With r²SCAN+rVV10, we obtain for CsYCdSe3 in Cmcm a root-mean-square displacement of Cs along one axis at 0 K of 0.051 Å, a root-mean-square displacement of Y along one axis at 0 K of 0.042 Å, a root-mean-square displacement of Cd along one axis at 0 K of 0.044 Å and a root-mean-square displacement of Se along one axis at 0 K of 0.045 Å.